Within r²SCAN+SOC, a neutral Ir vacancy (V_Ir) in In3Ir [Cmcm] (supercell size: 24 atoms) is found to have a density of states within about 0.4 eV of the Fermi level of 0.341 states/eV per atom. Within DFT-PBEsol, substitutional Pt on the Ag site (Pt_Ag) in AgNi3Ca2Sb4 [P-4m2] (1-in-4 replacement) is found to have a density of states within about 0.4 eV of the Fermi level of 0.472 states/eV per atom. As substituting for Te (site 1 of 4) in Hf3S2Te4 [P3m1] (1 in 16) was studied in rVV10, where its density of states within about 0.4 eV of the Fermi level equals 0.230 states/eV per atom. Within DFT-PBEsol, a neutral In vacancy (V_In) in NiInSb [F-43m] (supercell size: 24 atoms) (remark: doubtful) is found to have a density of states within about 0.4 eV of the Fermi level of 0.428 states/eV per atom. Ga substituting for Zn (4-fold site) in SrAu2Zn2 [Cmme] (1 in 12) was studied in DFT (r2SCAN), where its density of states within about 0.4 eV of the Fermi level equals 0.405 states/eV per atom. Substitutional Sr on the La site (Sr_La) in Al2ZnLaSi [I4mm] (1-in-9 replacement) was studied in hybrid DFT (HSE06), where its density of states within about 0.4 eV of the Fermi level equals 0.371 states/eV per atom. Within DFT (r2SCAN), InSrBa2 [I-4] is found to have a density of states within about 0.4 eV of the Fermi level of 1.167 states/eV per atom. Within DFT (r2SCAN), substitutional Li on the Ni site (Li_Ni) in δ-Ni2Al3 (1-in-12 replacement) is found to have a density of states within about 0.4 eV of the Fermi level of 0.265 states/eV per atom. A neutral Se-on-S antisite defect (Se_S) (site 3 of 3) in Pt5S3Se6Te [P3m1] (supercell size: 45 atoms) was studied in vdW-DF2, where its density of states within about 0.4 eV of the Fermi level equals 0.272 states/eV per atom. Substitutional Ta on the Hf site (Ta_Hf) (8-fold site) in In3Hf5 [P63/mcm] (1-in-20 replacement) was studied in MS0, where its density of states within about 0.4 eV of the Fermi level equals 0.811 states/eV per atom. InAg3Mg4 [P4/mmm] was studied in OFR2, where its density of states within about 0.4 eV of the Fermi level equals 0.272 states/eV per atom. Within rVV10, TaSe3 [P21/m] is found to have a density of states within about 0.4 eV of the Fermi level of 0.199 states/eV per atom.